Calculated properties

We ran r2SCAN shifted to the HSE06 gap on AgBi₂ScS₅ (Cmc2₁, No. 36) and found that its real part of the refractive index for E ∥ a at 589 nm is 3.55, its refractive index at 589 nm for light polarized along b is 3.97 and its refractive index along the c axis at 589 nm is 3.42.

We ran DFT-HSE06 on Sr₂BiCoO₆ (I4/m, No. 87) and found that its calculated smallest direct gap is 2.01 eV and its calculated Eg (with SOC) is 2.00 eV.

When YCuMo₂O₈ (P1, No. 1) is calculated with DFT-r2SCAN, the electron effective mass m* is 1.60 m0.

When Li4Fe2SiO7 (P-1) is calculated with r2SCAN+U, the DOS effective mass md* of the conduction band is 9.7 m0, the effective density of states in the conduction band at room temperature is 7.5e+20 cm⁻³, the gap to the next-higher conduction band in the same spin channel is 0.08 eV, the effective mass (holes) is 2.4 m0, the density of states effective mass of holes is 3.4 m0 and the valence-band effective DOS at room temperature is 1.6e+20 cm⁻³.